DFT results

According to r2SCAN+rVV10, CaPb<sub>2</sub>WO<sub>6</sub> (C2/m, No. 12) has a formation energy of -2.26 eV per atom.

According to r2SCAN+D3(BJ), InAlP2 (P-4m2) (at 2 GPa) has a volume of 22.1 Å³ per atom.

At the optPBE-vdW level, Sc<sub>2</sub>GeTe (P6<sub>3</sub>/mmc, No. 194) shows a formation energy of -1.08 eV per atom.

At the PBEsol level, Sc2HfN2 (Immm) shows a formation energy of -1.64 eV per atom.

According to rVV10, Sn<sub>3</sub>Ge<sub>3</sub>Se<sub>2</sub>Te<sub>4</sub> (Cm, No. 8) (remark: doubtful: the cell's symmetry or starting geometry may have kept it from a lower structure) has a lowest optical phonon at the zone centre (negative if imaginary) of 41.78 cm⁻¹.

According to PET-OMAD-S (machine-learned potential), HfTi<sub>2</sub>S<sub>3</sub> (P-62c, No. 190) has a formation energy of -1.64 eV per atom.

At the vdW-DF3-opt2 level, Pb<sub>4</sub>CGe<sub>3</sub> (P-4m2, No. 115) (+3% (001) biaxial strain) shows a density of states within about 0.2 eV of the Fermi level of 0.271 states/eV per atom, an energy relative to the unstrained cell of 8.663 meV/atom and a mean in-plane stress, positive in tension of 1.585 GPa.

According to PBEsol, WPtCu (P4/nmm) (+1% biaxial strain in the (110) plane) has a lowest optical phonon at the zone centre (negative if imaginary) of 52.31 cm⁻¹.